Calculated properties

Task: estimate the r²SCAN result for CaMo3S4 (P-1).
Answer: rigidity modulus 37 GPa and Young's modulus E 90 GPa

Task: estimate the r²SCAN result for ScCoPt5Sn (P4/mmm).
Answer: rigidity modulus 86 GPa and Young's modulus E 226 GPa

Task: estimate the r²SCAN+rVV10 result for perovskite SrHfS3 (Pnma).
Answer: rigidity modulus 44 GPa and Young's modulus E 111 GPa

Q: What does r²SCAN+rVV10 give for NaBi3O3SICl (Pmma)?
A: The rigidity modulus is 18 GPa and the Young's modulus E is 47 GPa.

Task: estimate the r²SCAN+D4 result for Hf3Te2 (I4/mmm).
Answer: rigidity modulus 34 GPa and Young's modulus E 83 GPa

Task: estimate the r²SCAN result for diiron silicide (P-3m1).
Answer: rigidity modulus 149 GPa and Young's modulus E 371 GPa

Task: estimate the r²SCAN result for Bi2Ni2Co6Sn11Te11 (P-1).
Answer: rigidity modulus 48 GPa and Young's modulus E 118 GPa

Q: What does r²SCAN+U+rVV10 give for NiV2F12 (P2_1)?
A: The rigidity modulus is 16 GPa and the Young's modulus E is 39 GPa.